Computed values

| Crystal | Case | Functional | Remark | Result |
|---|---|---|---|---|
| surface reaction CH$_2$C(O)CHC(C)O_ads → CH$_2$C(O)CC(C)O_ads + H_ads on single-crystal Mo(321) | - | harmonic transition-state theory on rev-vdW-DF2 | this method missed its lab check on barriers | log₁₀ of the forward rate constant k$_f$ (s⁻¹) at 200 °C 3.6; log₁₀ of the forward rate constant k$_f$ (s⁻¹) at 300 °C 5.3; log₁₀ of the forward rate constant k$_f$ (s⁻¹) at 400 °C 6.5; log10 of the backward rate constant in site⁻¹ s⁻¹ at 300 °C and unit coverages 3.6 |
| aqueous cleavage of the Si-Cl bond of Si(OSiH3)3-Cl (a cluster model of SiO2 with leftover Cl) by water | +3 explicit H2O, pure H2O, direct, no adduct | ωB97M-V/SMD//B3LYP-D4 | this method missed its lab check | overall free-energy barrier ΔG‡ (25 °C, largest climb from the reactants or any earlier minimum) 46.3 kJ mol⁻¹; log10 of the Eyring rate constant per bond (s⁻¹) in pure water at 25 °C 4.7 |
| a Ga dangling bond (backed by three As) with added H near the interface of HfO2 on GaAs(110) | 0.9 Å into the GaAs from interface 1, the upper (110) face of GaAs against HfO2 | HISS | one site in one model; a lower structure may be missing; the same calculation in HSE06 missed its lab check | E$_t$ − E$_v$ (0/-2), GaAs 1.57 eV |
| third transition state in the aqueous cleavage of the Si-O bond of Si(OH)3-OGa(OH)2(H2O) (a cluster model of a silicate of Ga) by acid hydrolysis with H3O⁺ | 3 further explicit waters, etchant at 1 mol/L, associative path; at this point: Si-O breaks | B3LYP-D4/C-PCM | - | Si–O distance to the leaving group 2.280 Å; absolute value of the imaginary frequency 158 1/cm |
| amorphous-phase In$_2$O$_3$ | H atom (neighbours In at 1.73 Å (which has 4 O), In at 2.00 Å (5 O); nearest O at 2.32 and 2.75 Å) at interstitial H (charge -1; as H on metal; nearest metals In at 1.7 Å, In at 2.0 Å, In at 3.0 Å, In at 3.1 Å and In at 3.1 Å) | LAK on r²SCAN geometries | such values missed their lab check, which had only other elements; a learned potential made the glass; usually not the lowest form at this charge; includes a lasting rearrangement of the glass | ²H quadrupole coupling C_Q (eQV_zz/h) 0.073 MHz; asymmetry parameter of the nuclear quadrupole interaction 0.26 |
| clean (110)-oriented RuAl surface | C atom (bonded to O and Co) of intact adsorbed Co(CO)3(NO), 1.00 nm⁻² coverage | RPBE ΔSCF on r²SCAN+rVV10 geometries | not checked against measurements; at best metastable, as a reacted form is lower | carbon 1s binding energy plus the work function of the adsorbate-free surface, relative to the 1s binding energy of carbon bonded to oxygen and cobalt in Co(CO)$_3$(NO) vapor -3.25 eV |
| Si(001)-2×1 surface without adsorbates | band of the bend of SiH bonded to three Si (2 modes per cell) at the reacting site after the step SiHCl3(g) → SiCl3* + H* (at the two atoms of one dimer (bare Si and bare Si)), slab model with a cell area of 2.4 nm² | DFT (PBEsol) | not checked against measurements; the product may have lower forms | IR intensity per cell with the field normal to the surface 9.3 km/mol |
| a single O adatom on Ti(0001) | - | DFT (PBEsol) | the same calculation in r2SCAN+rVV10 missed its lab check on barriers; the program warned about an electronic state | activation energy for adatom hopping along the easiest direction 0.682 eV |
| Hf$_{0.5}$Zr$_{0.5}$O$_2$:Ce (6.25 cat%) in the monoclinic P21/c phase | polar-phase (001) in-plane lattice, ε$_∥$ = +3%, this phase in its lowest-energy epitaxial orientation, single quasirandom Hf$_{15}$Zr$_{15}$Ce$_2$O$_{64}$ supercell | DFT (LDA) | not checked against measurements | average low-frequency dielectric constant at constant strain 19.6; static permittivity normal to the film at fixed strain, with its long axis in the film's plane and its twofold axis in the film's plane 21.8; ε$_∞$ (mean) 5.26; minimum principal value of the static relative permittivity tensor at fixed strain 16.8; second-largest principal static permittivity at constant strain 20.2; maximum principal static dielectric constant, strain-clamped 21.8 |
| BH adsorbed on Ir(111) | - | optB88-vdW//rev-vdW-DF2 | the same calculation in rev-vdW-DF2 missed its lab check | energy of formation from BH$_3$(g) and H$_2$(g) -2.07 eV |
| free-standing single layer of 1T-SnS$_2$ with one adsorbed oxygen atom | - | hybrid DFT (HSE06) | the same atoms are lower as another defect; not checked against measurements | E$_f$(q = 0), O$_2$ gas reference -0.58 eV |
| molecular O$_2$ interstitial defect in low-density a-InGaZnO$_4$ (5.53 g/cc) | cavity-adjacent position occupied in the 0 charge state by spin-triplet O$_2$, both O atoms uncoordinated by metal | HSE06 (relaxed in HSE06) | a learned potential made the glass; not checked against measurements, and a related check on crystals missed; one site in one model; the glass itself moved as HSE06 relaxed it | (0/-2) charge transition level below the CBM 0.03 eV; (0/-1) charge transition level below the CBM 0.21 eV; (-1/-2) charge transition level below the CBM -0.16 eV |